crystal; case; method; remark; result
elementary step CHCHCHCHCH* + O* → CHCHCCHCH* + OH* on Rh(100); -; RPBE//rev-vdW-DF2; not checked against measurements; reaction energy with each species adsorbed separately -0.56 eV
amorphous In-Ga-Zn oxide (In:Ga:Zn = 1:2:1); "O atom (neighbours Ga at 1.82 Å (which has 4 O), Ga at 1.88 Å (4 O), Zn at 2.03 Å (5 O); 3.13 Å from the defect) at an O vacancy (charge 0; the missing O was bonded to 2 Ga and 1 Zn; nearest metals Ga at 1.6 Å, Ga at 1.9 Å, Zn at 2.6 Å, Ga at 3.0 Å and Ga at 3.1 Å)"; HSE06 on r²SCAN geometries; "such values missed their lab check; a learned potential made the glass"; "NQCC C_Q for ¹⁷O 6.01 MHz; asymmetry parameter η of the electric field gradient tensor 0.08"
tetragonal lead titanium oxide; lead-site barium (Ba_Pb); r²SCAN with HSE06 band edges; -; only stable charge state 0.00 e
adsorbate-free Ta (110) facet; "surface Ta atom (bonded to 14 Ta, and to N of the adsorbate; 2.2 Å below the adsorbate-free surface's top heavy atom) beside reacted NF3 (split into N (on Ta) and 3 × F (on Ta)), surface concentration Γ = 0.81 nm⁻²"; r²SCAN ΔSCF on r²SCAN+rVV10 geometries; "its lab check passed, but had no case like this; other products may be lower"; "Ta 4f7/2 core-level binding energy (CLBE, Fermi-level reference, aligned to one measured peak) 22.04 eV; Ta 4f7/2 binding energy shift relative to the substrate peak 0.48 eV; initial-state term of ΔEB(Ta 4f7/2) relative to the substrate line 0.48 eV; relaxation contribution to the Ta 4f7/2 chemical shift with respect to the substrate peak 0.00 eV"